DFT results

r²SCAN run on RbHg2InTe4 [I222], (010) surface, 8.8 Å film finished: electron affinity (EA) = 3.5 eV
r²SCAN run on Pd₃Te₂ [#63], cadmium on the palladium site (Cd_Pd) (9-fold site), doped with 16.7% cadmium finished: mean density of states in a window of roughly ±0.4 eV centred on EF = 0.471 states/eV per atom
r²SCAN run on TaMn₂Si [#225], zinc on the silicon site (Zn_Si), 1 of 8 replaced finished: mean density of states in a window of roughly ±0.4 eV centred on EF = 0.593 states/eV per atom, spin polarization ratio near the Fermi energy = -93.95 %, cell spin magnetic moment = 10 Bohr magnetons, largest atomic spin magnetic moment = 1.055 Bohr magnetons
vdW-DF-cx run on Mg2Sc3Ni2 [Cmmm] finished: mean density of states in a window of roughly ±0.2 eV centred on EF = 0.866 states/eV per atom, largest atomic spin magnetic moment = 0.000 Bohr magnetons
r²SCAN run on K₂CdGeSe₄, thin film exposing the (100) face, film thickness ~8 Å, plane indexed on the ordered lattice, Te replacing the outermost Se atoms finished: ionization energy = 5.4 eV
HSE06+D3(BJ) run on ThSe2Cl2 [C2/m], sheet, 1 layer finished: ionization energy = 6.6 eV
LDA run on CsVSe₂(001) slab [#15], 5.3-Å-thick slab finished: magnetization M = 0.5 Bohr magnetons per atom
r²SCAN run on Ba₂SiTeS₃ [#9] finished: theoretical density = 4.089 g cm⁻³, ⟨dNN⟩ = 2.448 Å, a = 7.563 Å, length of lattice vector b = 10.74 Å, length of lattice vector c = 10.53 Å, cell angle beta (conventional cell) = 91.09 deg
PBEsol+SOC run on TlCrOsO₆(112̄0) slab [#149], 5.1-Å-thick slab finished: electron affinity (EA) = 5.1 eV
HSE06 run on Sr₂OTe(110) slab [#63], 16.2-Å-thick slab finished: ⟨dNN⟩ = 2.557 Å, slab thickness between the outermost nuclei = 15.46 Å, shortest interatomic distance = 2.221 Å
r2SCAN+SOC run on TiV₅Pd₂ [#115], molybdenum on the titanium site (Mo_Ti), 1 of 4 replaced finished: substitutional energy = 0.7 eV
PET-OMAD-S+D3(BJ) (machine-learned potential) run on CdS(112̄0) slab [#160], 8.2-Å-thick slab finished: surface formation energy = 0.6 J/m^2
PBEsol run on Co₂Cu₃ [#12] finished: magnetization M = 0.6 Bohr magnetons per atom
PET-OMAD-S (machine-learned potential) run on LaTi2Ga4 [I4/mmm], (100) surface, 13.7 Å film finished: surface formation energy = 1.3 J/m^2
HSE06 run on HgZn₂S₃(110) slab [#4], 7.6-Å-thick slab finished: theoretical direct gap Eg,dir = 2.830 eV
PBEsol run on TaFeB(101̄0) slab [#189], 20.5-Å-thick slab finished: work function φ = 3.9 eV